DFT results

We ran HSE06 on r2SCAN+rVV10 geometries on Ca-doped antipolar orthorhombic Pbca ZrO2 with 3.12% Ca on the cation sites and 1.56% charge-compensating O vacancies on the O sites (in-plane lattice fixed to the polar phase's (001) plane at +3% biaxial strain, most stable orientation of this phase, one Zr31CaO63 special quasirandom structure) (remark: not checked against measurements) and found that its HOMO offset relative to the polar Pca2_1 film, with levels aligned at the anions is -0.07 eV and its conduction band minimum relative to that of the polar Pca21 film (aligned at the anions) is 0.20 eV.

We ran HSE06 on r2SCAN+rVV10 geometries on Si:HfO2 in the non-polar Pbcn phase, 6.25% Si on cation sites (in-plane lattice fixed to the polar phase's (001) plane at 0% biaxial strain, most stable orientation of this phase, one Hf30Si2O64 special quasirandom structure) (remark: not checked against measurements) and found that its HOMO offset relative to the polar Pca2_1 film, with levels aligned at the anions is -0.09 eV and its conduction band minimum relative to that of the polar Pca21 film (aligned at the anions) is -0.26 eV.

When antipolar orthorhombic (Pbca) HfO2 with Sr on 3.12% of the cation sites and compensating vacancies on 1.56% of the O sites (clamped to the polar phase's (111) plane at +1% biaxial strain, in its own lowest orientation, one quasi-random Hf31SrO63 cell) is calculated with HSE06 on r2SCAN+rVV10 geometries (remark: not checked against measurements), the HOMO offset relative to the polar Pca2_1 film, with levels aligned at the anions is -0.07 eV and the conduction band minimum relative to that of the polar Pca21 film (aligned at the anions) is 0.53 eV.

We ran HSE06 on r2SCAN+rVV10 geometries on antipolar orthorhombic (Pbca) Hf0.5Zr0.5O2 doped with 6.25 cat.% Ce (in-plane lattice fixed to the polar phase's (111) plane at -2% biaxial strain, most stable orientation of this phase, one Hf15Zr15Ce2O64 special quasirandom structure) (remark: not checked against measurements) and found that its HOMO offset relative to the polar Pca2_1 film, with levels aligned at the anions is -0.13 eV and its conduction band minimum relative to that of the polar Pca21 film (aligned at the anions) is 0.05 eV.

We ran HSE06 on r2SCAN+rVV10 geometries on polar orthorhombic (Pca21) Hf0.5Zr0.5O2 with La on 6.25% of the cation sites and compensating vacancies on 1.56% of the O sites (clamped to the polar phase's (111) plane at +1% biaxial strain, in its own lowest orientation, one quasi-random Hf15Zr15La2O63 cell) (remark: not checked against measurements) and found that its HOMO offset relative to the polar Pca2_1 film, with levels aligned at the anions is 0.00 eV and its conduction band minimum relative to that of the polar Pca21 film (aligned at the anions) is 0.00 eV.

When antipolar orthorhombic (Pbca) ZrO2 with Y on 6.25% of the cation sites and compensating vacancies on 1.56% of the O sites (clamped to the polar phase's (001) plane at -2% biaxial strain, in its own lowest orientation, one quasi-random Zr30Y2O63 cell) is calculated with HSE06 on r2SCAN+rVV10 geometries (remark: not checked against measurements), the HOMO offset relative to the polar Pca2_1 film, with levels aligned at the anions is -0.16 eV and the conduction band minimum relative to that of the polar Pca21 film (aligned at the anions) is -0.05 eV.

We ran HSE06 on r2SCAN+rVV10 geometries on Sc-doped antipolar orthorhombic Pbca Hf0.5Zr0.5O2 with 6.25% Sc on the cation sites and 1.56% charge-compensating O vacancies on the O sites (in-plane lattice fixed to the polar phase's (001) plane at +3% biaxial strain, most stable orientation of this phase, one Hf15Zr15Sc2O63 special quasirandom structure) (remark: not checked against measurements) and found that its HOMO offset relative to the polar Pca2_1 film, with levels aligned at the anions is -0.03 eV and its conduction band minimum relative to that of the polar Pca21 film (aligned at the anions) is 0.10 eV.

We ran HSE06 on r2SCAN+rVV10 geometries on Pca2₁ HfO2 with 3.12% Mg on cation sites, compensated by vacancies on 1.56% of O sites (in-plane lattice fixed to the polar phase's (001) plane at -3% biaxial strain, most stable orientation of this phase, one Hf31MgO63 special quasirandom structure) (remark: not checked against measurements) and found that its HOMO offset relative to the polar Pca2_1 film, with levels aligned at the anions is -0.10 eV and its conduction band minimum relative to that of the polar Pca21 film (aligned at the anions) is -0.09 eV.